Within GGA-PBEsol, orthorhombic Zr3CAs (No. 63) (remark: without LO-TO splitting) is found to have a highest Γ-point phonon frequency of 613 cm⁻¹.